Simulation summary

Cs4Fe5Ge4Si3O24 [P-1, #2]
functional: r2SCAN+U
density: 3.74 g/cc
energy above the convex hull of competing phases: 26 meV/atom

NbVO2(AsO4)2 [P4/n, #85]
functional: r2SCAN+D4
density: 4.53 g/cc
energy above the convex hull of competing phases: 18 meV/atom

MgPt4Ga [I4/mmm, #139]
functional: r2SCAN meta-GGA
density: 16.06 g/cc
energy above the convex hull of competing phases: 55 meV/atom
E_coh per atom: 5.18 eV atom⁻¹
electronic DOS g(E_F): 0.68 per eV per atom

GaAl3O6 [R3]
functional: r2SCAN meta-GGA
density: 4.67 g/cc
energy above the convex hull of competing phases: 10 meV/atom
E_coh per atom: 6.06 eV atom⁻¹

BaNb8O14 [Pbam]
functional: r2SCAN meta-GGA
density: 6.39 g/cc
energy above the convex hull of competing phases: -26 meV/atom
E_coh per atom: 6.83 eV atom⁻¹

Y2HfO4F2 [P-3m1]
functional: r2SCAN+rVV10
density: 6.94 g/cc
energy above the convex hull of competing phases: 59 meV/atom
E_coh per atom: 7.25 eV atom⁻¹

GaAl3As4 [P-43m, #215]
functional: r2SCAN meta-GGA
density: 4.09 g/cc
energy above the convex hull of competing phases: 3 meV/atom
E_coh per atom: 3.72 eV atom⁻¹

RbMo26Bi4 [P4/mmm]
functional: r2SCAN meta-GGA
density: 9.74 g/cc
energy above the convex hull of competing phases: 76 meV/atom
E_coh per atom: 5.00 eV atom⁻¹
electronic DOS g(E_F): 0.56 per eV per atom

SrMg2P2 [P-3m1, #164]
functional: r2SCAN meta-GGA
density: 2.84 g/cc
energy above the convex hull of competing phases: -126 meV/atom
E_coh per atom: 3.55 eV atom⁻¹

LuScZrWRu4 [R3m]
functional: r2SCAN meta-GGA
density: 11.33 g/cc
energy above the convex hull of competing phases: 30 meV/atom
E_coh per atom: 6.38 eV atom⁻¹
electronic DOS g(E_F): 0.12 per eV per atom

BaMgSbF [P4/nmm, #129]
functional: r2SCAN+rVV10
density: 4.90 g/cc
energy above the convex hull of competing phases: -34 meV/atom
E_coh per atom: 4.15 eV atom⁻¹

Al3SbBr6 [P21, #4]
functional: r2SCAN meta-GGA
density: 3.24 g/cc
energy above the convex hull of competing phases: 35 meV/atom
E_coh per atom: 3.15 eV atom⁻¹